DFT results

DFT (LDA) predicts that the (100) surface of CsAgCl2 (P4/nmm) (5.0 Å film) has a theoretical lowest direct band-gap energy E_dir of 3.034 eV.
BEEF-vdW gives a neutral vacant Rb site in hexagonal RbBrCl₂ (P6₃/mmc, #194) (32-atom cell) a total spin magnetic moment of the cell of 0.990 Bohr magnetons and a largest on-site spin moment of 0.058 Bohr magnetons.
DFT (LDA) gives a neutral vacant Sc site (next to 10 Sc and 2 Y) in cubic YSc₇ (Fm3̄m, #225) (32-atom cell) a near-Fermi-level density of states (DOS, window half-width ≈ 0.4 eV) of 1.919 states/eV per atom.
DFT-HSE06 gives a neutral Mo vacancy in TiMoNi2Al4 (Pmm2) (32-atom cell) a near-Fermi-level density of states (DOS, window half-width ≈ 0.4 eV) of 0.345 states/eV per atom, a spin polarisation in the vicinity of the Fermi level of 13.35 %, a total spin magnetic moment of the cell of 4.992 Bohr magnetons and a largest on-site spin moment of 0.455 Bohr magnetons.
LC-ωPBE gives Zn substituting for Mg (site 1 of 3) in monoclinic Mg₃Cd₂HgTe₆ (Cm, #8) (1 in 9) a theoretical largest gap near EF of 6.425 eV and a theoretical energy separation between the highest filled and lowest empty states of 6.425 eV.
DFT-HSE06 gives hexagonal Ti₆AuAs₂(101̄0) surface (P6̄2m, #189) (12.1 Å film) a near-Fermi-level density of states (DOS, window half-width ≈ 0.2 eV) of 0.756 states/eV per atom.
DFT-PBEsol gives Fe substituting for Rh (site 1 of 2) in orthorhombic MoRh₂ (Pnma, #62) (1 in 16) a near-Fermi-level density of states (DOS, window half-width ≈ 0.4 eV) of 0.691 states/eV per atom.
HISS+SOC gives trigonal LaAlWO₆ (P312, #149) a theoretical lowest direct band-gap energy E_dir of 5.335 eV and an orientationally averaged effective hole mass (harmonic average) of 1.298 m_e.
DFT (LDA) gives monoclinic Cr₅Te₆Se₂ (C2/m, #12) a near-Fermi-level density of states (DOS, window half-width ≈ 0.4 eV) of 0.459 states/eV per atom, a spin polarisation in the vicinity of the Fermi level of 71.20 % and a largest on-site spin moment of 3.428 Bohr magnetons.
DFT-r2SCAN gives Zr substituting for Hf (6-fold site) in Hf2Rh (Fd-3m) (1 in 16) a near-Fermi-level density of states (DOS, window half-width ≈ 0.4 eV) of 0.798 states/eV per atom.
DFT-PBEsol gives the (110) surface of BaSrPdAg (F-43m) (10.8 Å film) (remark: doubtful) a near-Fermi-level density of states (DOS, window half-width ≈ 0.2 eV) of 0.673 states/eV per atom.
DFT-r2SCAN predicts that Mn substituting for vanadium in B2 VRu (Pm3̄m, #221) (1 in 16) (remark: doubtful: the cells may be in different spin or electronic states, so their differences needn't come from the stated change) has a substitution energy of -1.2 eV.
DFT-PBEsol predicts that tetragonal Ti₂Mo₂Rh(110) surface (I4/mmm, #139) (8.8 Å film) has a WF of 4.5 eV.
DFT-HSE06 gives Mn substituting for Hg in cinnabar-type mercury(II) selenide (P3₂21, #154) (1 in 12) a theoretical largest gap near EF of 1.273 eV, a theoretical energy separation between the highest filled and lowest empty states of 1.273 eV, a total spin magnetic moment of the cell of 5 Bohr magnetons and a largest on-site spin moment of 4.532 Bohr magnetons. When undoped HgSe (F-43m) is measured, the band gap is 0.0 eV (zero-gap material).
DFT-r2SCAN predicts that a neutral vacant S site (site 6 of 6) in rhombohedral Cd₈S₆SeTe (R3m, #160) (48-atom cell) has a theoretical largest gap near EF of 0.379 eV and a theoretical energy separation between the highest filled and lowest empty states of 0.379 eV.
HISS gives orthorhombic Cs₅Nb₂S₄Cl₉ (Immm, #71) a theoretical largest gap near EF of 3.341 eV and a theoretical energy separation between the highest filled and lowest empty states of 3.341 eV.
PBEsol+DMFT gives Ni substituting for Zn in chalcopyrite-type zinc silicon diphosphide (1 in 8) a largest long-lived d-shell local moment in the paramagnetic state of 0.446 Bohr magnetons and an instantaneous d-shell moment (maximum over sites) of 1.014 Bohr magnetons.
HSE03 gives triclinic CuAl₇ (P1, #1) a near-Fermi-level density of states (DOS, window half-width ≈ 0.4 eV) of 0.312 states/eV per atom.
MS0 predicts that a neutral vacant Sc site (12-fold site) in tetragonal Mg₃Sc₄Rh (P4/mmm, #123) (32-atom cell) (remark: doubtful: a missing or small moment may come from starting with too little spin, or none) has a total spin magnetic moment of the cell of 0.006 Bohr magnetons and a largest on-site spin moment of 0.006 Bohr magnetons.
N12 gives orthorhombic TiMo₃ (Immm, #71) an atomic volume of 15 A^3/atom.
DFT-r2SCAN gives Ir substituting for Rh in orthorhombic MgZrRh (Pnma, #62) (1 in 8) a lattice parameter a of 5.619 Å, a b-axis lattice constant of 4.728 Å, a c of 8.204 Å, an average distance from the impurity site to the 8 nearest atoms of 2.811 Å and a per-atom volume change ΔV/V0 of -0.018 %.
DFT-HSE06 gives orthorhombic Ba₂Sr₂HfTiS₈ (Amm2, #38) an atomic volume of 25 A^3/atom.
r2SCAN+rVV10 gives a neutral Mn vacancy in YMn2B2 (I4/mmm) (25-atom cell) a near-Fermi-level density of states (DOS, window half-width ≈ 0.4 eV) of 0.458 states/eV per atom, a spin polarisation in the vicinity of the Fermi level of -10.93 %, a total spin magnetic moment of the cell of 16.89 Bohr magnetons and a largest on-site spin moment of 2.429 Bohr magnetons.
DFT-PBEsol predicts that neutral Al on the P site (site 2 of 6) in trigonal GaAl₂P₃ (P3m1, #156) (48-atom cell) has a theoretical energy separation between the highest filled and lowest empty states of 0.000 eV.
DFT-PBEsol gives hexagonal Pd₂Sn₃(0001) surface (P6₃/mmc, #194) (13.0 Å film) (remark: doubtful) a near-Fermi-level density of states (DOS, window half-width ≈ 0.2 eV) of 0.463 states/eV per atom.
DFT-r2SCAN gives Se substituting for O (site 2 of 2) in orthorhombic KSrNb₂O₆ (Cmmm, #65) (1 in 18) a lattice parameter a of 8.640 Å, a b-axis lattice constant of 8.016 Å, a c of 3.997 Å, an average distance from the impurity site to the 2 nearest atoms of 2.400 Å and a per-atom volume change ΔV/V0 of 6.886 %.
DFT-PBEsol predicts that a neutral vacant Br site in a sheet of CdMn₂Br₆ (36-atom cell) has a total spin magnetic moment of the cell of 39 Bohr magnetons and a largest on-site spin moment of 4.440 Bohr magnetons.
MACE-MPA-0+D3(BJ) (machine-learned potential) gives V substituting for Mo (next to 2 S, 3 Se and 1 Te) in Mo4S2Se5Te (Pm) (1 in 16) a substitution energy of 0.1 eV.
DFT-PBEsol gives triclinic YRu₄As₁₀P₂ (P1, #1) a near-Fermi-level density of states (DOS, window half-width ≈ 0.4 eV) of 0.348 states/eV per atom and an alloy formation enthalpy from the Im3̄ parent compounds YRu₄P₁₂ and YRu₄As₁₂ of 9.209 meV atom⁻¹.
SevenNet-l3i5 (machine-learned potential) predicts that trigonal CsTiO₆I (P312, #149) has a B0 of 49 GPa.
N12 gives Al substituting for Si (site 2 of 2) in tetragonal Ti₅Si₄ (P4₁2₁2, #92) (1 in 16) a near-Fermi-level density of states (DOS, window half-width ≈ 0.4 eV) of 0.704 states/eV per atom.
DFT (LDA) gives In substituting for Sn in Cs2SrSn2S4 (C2/m) (1 in 6) (remark: doubtful: it includes the strain energy of another functional's geometry) a substitution energy of 0.0 eV.